| crystal | space group | functional | remark | result |
|---|---|---|---|---|
| Sc₂AgIn | No. 123 | r2SCAN meta-GGA | - | lightness (L*) 75; a* 1; CIELAB b* 6; chroma (C*_ab) 6 |
| K₂TiTe₂S | No. 15 | r²SCAN+rVV10 | - | energy above the convex hull 49 meV atom⁻¹; cohesive energy of the solid 3.71 eV/atom; mass density 3.47 g/cc; ΔH_f (incl. SOC) -1.228 eV/atom |
| ScSBr | No. 59 | r²SCAN+rVV10 | - | electron mass parallel to the a-axis 1.4 m₀; electron effective mass along the b axis 1.5 m₀; electron m* (∥ c) 3.6 m₀ |
| Na₂ZrBr₆ | No. 148 | r²SCAN+rVV10 | - | energy above the convex hull 0.0 meV atom⁻¹; cohesive energy of the solid 3.60 eV/atom; mass density 3.81 g/cc |
| KCoVS3 | P21/m | r2SCAN meta-GGA | - | calculated band-gap energy 0.00 eV |
| CdIn2SnBr6 | P4mm | HSE06 hybrid DFT | - | calculated smallest direct gap 2.58 eV; calculated energy gap including spin-orbit interaction 1.63 eV; calculated smallest same-k valence-to-conduction gap with SOC 2.51 eV |
| Ti₂WPd | No. 123 | r2SCAN meta-GGA | - | compression modulus 183 GPa |
| CsFe(SO₄)₂ | No. 147 | r²SCAN+U | - | Curie–Weiss temperature -27 K |
| C26H36B10O8 | P-1 | r²SCAN+rVV10 | - | avg. Bader charge (C) 0.18 e; avg. Bader charge (H) -0.13 e; avg. Bader charge (B) 0.93 e; avg. Bader charge (O) -1.18 e |
| magnesium hydrogen selenite | No. 14 | r²SCAN+SOC | - | spin splitting of the valence band 0.00 meV; VB spin-splitting coefficient α 0.00 eV Å; spin-splitting energy ΔE (CB) 0.00 meV; spin-splitting coefficient α for conduction electrons 0.00 eV Å |
| LaInS₂ | No. 194 | r²SCAN+rVV10 shifted to the HSE06 gap | - | refractive index at 589 nm (E ⊥ c) 2.93; refractive index at 589 nm for light polarized along c 2.95 |
| Li₃Hg₂Tl | No. 123 | r2SCAN meta-GGA | - | Hg 5d PDOS per atom integrated over occupied states 10; mean energy of the filled mercury 5d states measured from the Fermi level -7.60 eV; Tl 6s PDOS per atom integrated over occupied states 1.6; mean energy of the filled thallium 6s states measured from the Fermi level -6.52 eV; Tl 6p PDOS per atom integrated over occupied states 2.5; mean energy of the filled thallium 6p states measured from the Fermi level -2.28 eV |
| K2NaIn3I6 | C2/m | r²SCAN+rVV10 | - | nearest-neighbour Na–I distance 3.14 Å; nearest-neighbour In–I distance 3.37 Å; nearest-neighbour K–I distance 3.43 Å |
| Y₈GeAs₃Te₃ | No. 166 | r²SCAN+rVV10 | - | imaginary dielectric function ε_2 (interband only) at 0.5 eV 33; imaginary dielectric function ε_2 (interband only) at 0.75 eV 14; imaginary dielectric function ε_2 (interband only) at 1 eV 7.0; imaginary dielectric function ε_2 (interband only) at 1.25 eV 4.8; imaginary dielectric function ε_2 (interband only) at 1.5 eV 5.3; imaginary dielectric function ε_2 (interband only) at 2 eV 6.3 |
| Ca₂InSi | No. 11 | r2SCAN meta-GGA | metallic, and in good metals electrons carry most of the heat | B/G ratio 1.45; speed of sound (longitudinal) 5.02 km/s; speed of sound (transverse waves) 3.01 km/s; average speed of sound 3.33 km/s; T_Debye 328 K; lower limit of lattice thermal conductivity 0.67 W/(m·K) |
| La₆Si₂Bi | No. 71 | r2SCAN meta-GGA | - | atomic volume 31.4 Å3/atom |
| K2CrNpSe4 | P2/m | r²SCAN+rVV10 | - | g(E_F) 0.24 per eV per atom |
| KNaV₄O₉·2H₂O | No. 15 | r²SCAN+U | - | modulus of elasticity in shear 23.6 GPa; Young's modulus 61.1 GPa; Poisson's coefficient ν 0.29; mass density 2.77 g/cc; bulk modulus 43.0 GPa; elastic anisotropy index Aᵁ 2.1 |
| Sn₂AsSe | No. 166 | r²SCAN+rVV10 | - | formation energy from the elements -0.23 eV/atom |
| ordered Ta₀.₅Nb₀.₅Ni₃ | No. 25 | r2SCAN meta-GGA | - | atomic volume 12.0 Å3/atom |
| Sr₃Ti₂VO₉ | No. 12 | r²SCAN+U | - | electron effective mass m* 0.85 m₀ |
| TlNpO₄ | No. 15 | HSE06 hybrid DFT | - | calculated band-gap energy 3.02 eV |
| ZrAuAl | No. 62 | r2SCAN meta-GGA | - | ħω_p 3.17 eV; Fermi-surface rms average of v_F 3.99 ×10⁵ m/s; λ × ρ_0 20.8 ×10⁻¹⁶ Ω m²; minimum unscreened plasma frequency 2.79 eV; highest plasma frequency ω_p in any direction 3.59 eV; product of resistivity and electron mean free path along the most favourable axis 16.5 ×10⁻¹⁶ Ω m² |
| LaAgGa | P-6m2 | r2SCAN meta-GGA | - | second-order elastic constant C11 133 GPa; second-order elastic constant C12 52.4 GPa; second-order elastic constant C13 44.3 GPa; second-order elastic constant C33 69.5 GPa; second-order elastic constant C44 18.0 GPa |
| SrSnF₄ | No. 123 | r²SCAN shifted to the HSE06 gap | - | refractive index n (λ → ∞) 1.70; high-frequency dielectric constant 2.89; optical constant n at 589 nm 1.73; long-wavelength birefringence 0.008; Δn(589 nm) 0.010; V-number 31 |
| DyWO₄Cl | No. 12 | r2SCAN meta-GGA | - | second-order elastic constant C44 16.6 GPa; second-order elastic constant C55 36.3 GPa; second-order elastic constant C66 4.0 GPa; second-order elastic constant C15 10.0 GPa; second-order elastic constant C25 -1.7 GPa; second-order elastic constant C35 -5.0 GPa |
| NiV₂Se₄S₂ | No. 12 | r²SCAN+rVV10 | - | real part of the dielectric function at 633 nm 10; imaginary part of the dielectric function at 633 nm 14 |
| NbPd₂Au | No. 6 | r2SCAN meta-GGA | - | volume-normalized absorption cross section of a small nanosphere in water (400–700 nm) 9.4 μm²/μm³; volume-normalized absorption cross section of a small nanosphere in water (700–1350 nm) 3.1 μm²/μm³ |
| Ti₄Ru₅In | No. 123 | r2SCAN meta-GGA | - | mean imaginary dielectric constant ε₂ due to interband transitions at wavelengths of 800 to 2500 nm 13 |
| Rb₂MoAs₂O₉ | No. 2 | r2SCAN meta-GGA | - | calculated smallest direct gap 3.15 eV |
| Cs₂NaTlBi₂ | No. 72 | r²SCAN+rVV10 | - | electron m* (∥ c) 0.47 m₀; electron mass parallel to the a-axis 0.48 m₀; electron effective mass along the b axis 4.8 m₀ |
| La8As4PSe3 | R-3m | r²SCAN+rVV10 | metallic, and in good metals electrons carry most of the heat | B/G ratio 1.71; speed of sound (longitudinal) 4.67 km/s; speed of sound (transverse waves) 2.68 km/s; average speed of sound 2.97 km/s; T_Debye 289 K; lower limit of lattice thermal conductivity 0.60 W/(m·K) |